Computed values

At the r2SCAN level, the (110) surface of Cd2SnO4 in C2/m (12.5 Å film) shows an electron affinity of 5.3 eV.
At the r²SCAN+SOC level, the (0001) surface of Ca3InN3 in P63/m (12.5 Å film) shows a surface energy of 0.6 J/m².
According to r2SCAN, a neutral Zn vacancy in CuZnF5 in C2/c (28-atom cell) (remark: not the ground state) has a net spin moment of the cell of 6 μB and a largest spin moment on one atom of 1.116 μB.
At the r2SCAN level, Na substituting for Ca in Ca2Ta2O7 in Fd-3m (1 in 8) shows a substitution energy of 4.8 eV.
At the HSE06 level, the (110) surface of Y2PtAl in P4/mmm (5.0 Å film) shows a work function of 3.5 eV.
According to r²SCAN+SOC, substitutional antimony on the silicon site in Ti3C2Si MAX phase (1 in 8) has a substitution energy of 0.4 eV.
At the PET-OMAD-S (machine-learned potential) level, tetragonal Ti4Ru5Si in P4/mmm, no. 123 shows a lowest optical phonon at the zone centre (negative if imaginary) of 68.96 cm⁻¹.
According to r2SCAN, trigonal KTlAu2Te2 in P-3m1, no. 164 has a volume of 31 Å³ per atom.